MgSrTe2 (R-3m), calculated at 300 K
functional: r²SCAN+rVV10
ω at 50% κ_ph accumulation (100 nm grains): 61 cm⁻¹
ω at 90% κ_ph accumulation (100 nm grains): 107 cm⁻¹

MgCaF4 (C2/c), calculated at 300 K
functional: DFT (r2SCAN)
ω at 50% κ_ph accumulation (100 nm grains): 100 cm⁻¹
ω at 90% κ_ph accumulation (100 nm grains): 305 cm⁻¹

spinel cadmium manganite, calculated at 300 K
functional: r²SCAN+U
ω at 50% κ_ph accumulation (100 nm grains): 95 cm⁻¹
ω at 90% κ_ph accumulation (100 nm grains): 333 cm⁻¹

BeCdS2 (I-42d), calculated at 300 K
functional: DFT (r2SCAN)
ω at 50% κ_ph accumulation (100 nm grains): 57 cm⁻¹
ω at 90% κ_ph accumulation (100 nm grains): 220 cm⁻¹

BaGe7P12 (R-3), calculated at 600 K
functional: DFT (r2SCAN)
ω at 50% κ_ph accumulation (100 nm grains): 64 cm⁻¹
ω at 90% κ_ph accumulation (100 nm grains): 150 cm⁻¹

cubic spinel Zn2GeO4 (Fd-3m), at 300 K
functional: DFT (r2SCAN)
ω at 50% κ_ph accumulation (100 nm grains): 95 cm⁻¹
ω at 90% κ_ph accumulation (100 nm grains): 216 cm⁻¹

Nb2Mg3O8 (Cmce), calculated at 600 K
functional: DFT (r2SCAN)
ω at 50% κ_ph accumulation (100 nm grains): 85 cm⁻¹
ω at 90% κ_ph accumulation (100 nm grains): 249 cm⁻¹

Sr2P2Se6 (P21/c), calculated at 300 K
functional: r²SCAN+rVV10
ω at 50% κ_ph accumulation (100 nm grains): 35 cm⁻¹
ω at 90% κ_ph accumulation (100 nm grains): 98 cm⁻¹

MoMg2SrN4 (Pmn21), calculated at 300 K
functional: DFT (r2SCAN)
ω at 50% κ_ph accumulation (100 nm grains): 76 cm⁻¹
ω at 90% κ_ph accumulation (100 nm grains): 249 cm⁻¹

Zn2SeS (R3m), calculated at 600 K
functional: DFT (r2SCAN)
ω at 50% κ_ph accumulation (100 nm grains): 61 cm⁻¹
ω at 90% κ_ph accumulation (100 nm grains): 114 cm⁻¹

SnHfO3 (R-3), calculated at 600 K
functional: r²SCAN+rVV10
ω at 50% κ_ph accumulation (100 nm grains): 48 cm⁻¹
ω at 90% κ_ph accumulation (100 nm grains): 119 cm⁻¹

MgB2C2 (Cmce), calculated at 600 K
functional: DFT (r2SCAN)
ω at 50% κ_ph accumulation (100 nm grains): 558 cm⁻¹
ω at 90% κ_ph accumulation (100 nm grains): 920 cm⁻¹

Cu3Mo2O8(OH)2 (P-1), at 300 K
functional: DFT (r2SCAN)
ω at 50% κ_ph accumulation (100 nm grains): 59 cm⁻¹
ω at 90% κ_ph accumulation (100 nm grains): 211 cm⁻¹

scandium tellurate (P321), calculated at 300 K
functional: DFT (r2SCAN)
ω at 50% κ_ph accumulation (100 nm grains): 81 cm⁻¹
ω at 90% κ_ph accumulation (100 nm grains): 229 cm⁻¹

Al4GaSb5 (Imm2), calculated at 300 K
functional: r²SCAN+rVV10
ω at 50% κ_ph accumulation (100 nm grains): 70 cm⁻¹
ω at 90% κ_ph accumulation (100 nm grains): 121 cm⁻¹

magnesium telluride (Pmmn), calculated at 300 K
functional: r²SCAN+rVV10
ω at 50% κ_ph accumulation (100 nm grains): 46 cm⁻¹
ω at 90% κ_ph accumulation (100 nm grains): 100 cm⁻¹